| Compound | Space group | System | Functional | Remark | Result |
|---|---|---|---|---|---|
| m-hafnium(IV) oxide | - | Tc substituting for Hf, charge +1, spin 1, about C1 symmetry, nucleus: O with 1 Tc at 1.97 Å and 2 Hf at 2.11 to 2.15 Å, 1.97 Å from the atom with the most spin | r2SCAN on HSE06 geometries | in a test radical the isotropic part was over 25% off the all-electron value | isotropic ¹⁷O hyperfine constant A_iso -6.65 MHz; ¹⁷O dipolar hyperfine coupling T (A∥ = a_iso + 2T) -6.45 MHz |
| alpha-aluminum(III) oxide | R-3c | La-Mg pair (La_Al–Mg_Al), charge 0, spin 1/2, about C1 symmetry, nucleus: O with 2 Al at 1.87 to 1.92 Å, 1 Mg at 2.00 Å, 1 O at 2.12 Å and 1 La at 2.18 Å, 2.12 Å from the atom with the most spin | HSE06 | - | isotropic ¹⁷O hyperfine constant A_iso -76.4 MHz; ¹⁷O dipolar hyperfine coupling T (A∥ = a_iso + 2T) -69.3 MHz; electric quadrupole interaction constant eQV_zz/h of O-17 -6.69 MHz; η 0.68; net unpaired spin inside the atomic Voronoi polyhedron 0.407 electrons; l = 0 projected spin population in the atom's PAW sphere 0.012 electrons |
| monoclinic ZrO2 | P21/c | Ti on Zr's site next to a vacancy of O, charge 0, spin 1, on the O site with 3 Zr at a mean 2.09 Å, about C1 symmetry, nucleus: O with 4 Zr at 2.13 to 2.36 Å, 4.38 Å from the atom with the most spin | HSE06 | - | isotropic ¹⁷O hyperfine constant A_iso -2.71 MHz; ¹⁷O dipolar hyperfine coupling T (A∥ = a_iso + 2T) -1.71 MHz; electric quadrupole interaction constant eQV_zz/h of O-17 -0.75 MHz; η 0.68; net unpaired spin inside the atomic Voronoi polyhedron 0.057 electrons; l = 0 projected spin population in the atom's PAW sphere 0.001 electrons |
| HfZrO4 | Pc | Al on Hf's site next to C on O's site, polar orthorhombic phase, Hf and Zr in alternate (001) planes, charge 0, spin 1/2, on the O site with 2 Hf and 1 Zr at a mean 2.11 Å, about C1 symmetry, nucleus: O with 1 Hf at 2.03 Å and 2 Zr at 2.04 to 2.13 Å, 3.06 Å from the atom with the most spin | DD-PBE0 on HSE06 geometries | - | isotropic ¹⁷O hyperfine constant A_iso -10.1 MHz; ¹⁷O dipolar hyperfine coupling T (A∥ = a_iso + 2T) -1.97 MHz; electric quadrupole interaction constant eQV_zz/h of O-17 -0.68 MHz; net unpaired spin inside the atomic Voronoi polyhedron 0.017 electrons |
| beta-gallium sesquioxide | C2/m | Li-vacancy pair (Li_Ga–V_O), charge -1, spin 1/2, on the O site with 3 Ga at a mean 1.91 Å and the Ga site with 6 O at a mean 2.00 Å, about C1 symmetry, nucleus: O with 3 Ga at 1.85 to 1.94 Å, 1.85 Å from the atom with the most spin | PBEsol on HSE06 geometries | this charge is never the stable one | isotropic ¹⁷O hyperfine constant A_iso -42.5 MHz; ¹⁷O dipolar hyperfine coupling T (A∥ = a_iso + 2T) -9.83 MHz; electric quadrupole interaction constant eQV_zz/h of O-17 6.66 MHz; net unpaired spin inside the atomic Voronoi polyhedron 0.062 electrons |